First-principles data

With revTPSS, we obtain for Pb5CdSe3Te3 [P3m1] (remark: doubtful: it includes the strain energy of another functional's geometry) a heat of formation of -0.44 eV/atom.
Calculations on CaAl4 [I4/mmm] with DFT-r2SCAN yield a heat of formation of -0.22 eV/atom.
Calculations on WRh4 [I4/mmm] with DFT (LDA) yield a heat of formation of -0.08 eV/atom.
With MACE-MPA-0 (machine-learned potential), we obtain for Cu10InSn [C2/m] a heat of formation of 0.02 eV/atom.
Calculations on MgIn2GeN4 [I-42m] with DFT (LDA) yield a heat of formation of -0.52 eV/atom.
With DFT (LDA), we obtain for BaLaF5 [C2/c] (remark: doubtful: it includes the strain energy of another functional's geometry) a heat of formation of -4.24 eV/atom.
Calculations on strontium monotelluride (SrTe) [F-43m] with PET-MAD-S 1.6 (machine-learned potential) yield a heat of formation of -1.73 eV/atom.
With r²SCAN+SOC, we obtain for Mo7Ge [Pm-3] a heat of formation of 0.02 eV/atom.
With rev-vdW-DF2, we obtain for Pb3SSe2 [C2/c] (remark: doubtful: it includes the strain energy of another functional's geometry) a heat of formation of -0.60 eV/atom.
Calculations on Pt2CuAl [P4/mmm] with RPA@r²SCAN yield a heat of formation of -0.73 eV/atom.
With r²SCAN+D3(BJ), we obtain for Zr2PdGa [P4/mmm] a heat of formation of -0.62 eV/atom.
Calculations on BaGa2As2 [R-3m] with DFT-PBEsol yield a heat of formation of -0.62 eV/atom.
With DFT-PBEsol, we obtain for Ag2ZnGa2 [P-3m1] a heat of formation of 0.00 eV/atom.
With DFT-PBEsol, we obtain for BaMgZn2Ga2 [P-3m1] a heat of formation of -0.31 eV/atom.
With DFT-PBEsol, we obtain for TiWInC [P63mc] a heat of formation of -0.41 eV/atom.
With DFT-PBEsol, we obtain for MgSe2 [C2/m] a heat of formation of -0.73 eV/atom.